First-principles data

freestanding (111)-oriented Hf0.5Zr0.5O2 thin film 6 cation layers thick, cut from the ferroelectric orthorhombic Pca2_1 phase, polar axis c, Hf and Zr in alternating planes, 1×2 cell, with 2 OH⁻ on the positive face and 2 H⁺ on the negative face, doped with 2 Y for Hf and 1 O vacancy per 91 Å² cell, dopants in the outermost cation layer at the negative face / PBEsol on r²SCAN+rVV10 geometries (remark: not checked against measurements; includes a lasting rearrangement of the host) / E_sol vs. Y2O3 (bixbyite, consumed) and HfO2 (monoclinic, released) -0.658 eV per Y
a free-standing (001) film of 6 cation layers cut from monoclinic (P21/c) ZrO2, 2×1 cell, bare, doped with 2 Y for Zr and 1 O vacancy per 54 Å² cell, dopants in the middle layers / LDA on r²SCAN+rVV10 geometries (remark: not checked against measurements; the doped film is only metastable) / E_sol vs. Y2O3 (bixbyite, consumed) and ZrO2 (monoclinic, released) 0.342 eV per Y / absolute change on doping in the vacuum-level difference between the two faces 0.05 eV